Task: estimate the GGA-PBEsol result for ordered Zr₀.₇₅Ti₀.₂₅O₂ (space group C222, no. 21).
Answer: bulk modulus B 185 GPa

Q: What does GGA-PBEsol give for the zirconium platinum germanide ZrPtGe (space group F-43m, no. 216)?
A: The bulk modulus B is 160 GPa.